Calculated properties

We ran PBEsol+DMFT on Al substituting for Fe in bcc Fe (Im-3m) (1 in 32) and found that its largest screened d-shell local moment in the paramagnetic phase is 1.825 μB and its largest instantaneous d-electron local moment is 2.360 μB.
We ran r²SCAN+D3(BJ)-ATM on B substituting for N in Ti4ZnInN2 (P-6m2) (1 in 8) and found that its density of states N(E) averaged over approximately E_F ± 0.4 eV is 0.434 states/eV per atom.
When Pb on the Ir site (Pb_Ir) in hexagonal Ir3Ca5O12 (P-62m) (1 out of 6) is calculated with GGA-PBEsol, the density of states N(E) averaged over approximately E_F ± 0.4 eV is 0.538 states/eV per atom.
Measurements on undoped Sn2La2O7 (cubic, Fd-3m) find an optical gap of 3.93 eV (hydrothermal powder, 13 nm crystallites, from absorption edge, UV-vis diffuse reflectance). We ran GGA-PBEsol on Pr on the La site (Pr_La) in pyrochlore Sn2La2O7 (1 out of 8) and found that its calculated maximum gap around the Fermi energy is 2.679 eV and its calculated highest occupied to lowest unoccupied eigenvalue gap is 0.099 eV.